AlB2N3 in Cmc2_1, ε_biax = +2% in the (001) plane; B3LYP; calculated bandgap 6.3 eV
In2Al5Sb4As3 in R3m; DFT-r2SCAN; average electron effective mass 0.08 mₑ